* α-Al2O3 [R-3c], Hf on Al's site, charge 0, spin 1/2, about C3 symmetry: DD-PBE0 on HSE06 geometries N↑ − N↓ summed over all Al atoms 0.04 electrons, N↑ − N↓ summed over all Hf atoms 0.63 electrons, N↑ − N↓ summed over all O atoms 0.33 electrons